{"compound": "an O vacancy with added F near the interface of amorphous SiO2 on amorphous InGaZnO4 (model 2)", "system": "1.7 Å into the amorphous SiO2 from interface 1", "method": "hybrid DFT (HSE06)", "remark": "one site in one model; includes a wider rearrangement of the stack; a nearby site is lower; a lower state of another sort isn't counted; not checked against measurements", "F dissociation energy to interstitial F 5.4 Å into a-SiO₂, EF at the VBM of a-InGaZnO₄ [eV]": 2.61, "E_bind (> 0 if bound) relative to interstitial F 5.4 Å into amorphous SiO₂, EF at mid-gap (a-InGaZnO₄) [eV]": 3.92}